crystal	system	theory	remark	mean S-Ti ICOHP (added S bonded to 3 Ti) [eV]	mean S-Ti bond order ICOBI (added S bonded to 3 Ti)
initially bare rutile TiO2(110), after replacing 5.2 O per nm² by S	1.15 nm² cell	r2SCAN+rVV10	from a provisional projection; sensitive to the slab's thickness	-3.17	0.66